Simulation summary

PET-MAD-S 1.6 (machine-learned potential) predicts that CaF2-type cobalt disilicide has a lowest optical phonon frequency at Γ (imaginary shown as negative) of 302.1 cm-1.